Simulation summary

formula  system  method  distance between the central Ga and the leaving P [angstrom]  magnitude of the imaginary wavenumber [cm⁻¹]
first transition state in the aqueous oxidation of the Ga-P bond of Ga(OH)2(H2O)-PH2 (a cluster model of GaP) by H2O2 with H3O⁺  3 further explicit waters, etchant at 1 mol/L, its parts already together, multistep oxidation; at this point: 3 H transfers  B3LYP-D4/C-PCM  2.343  1127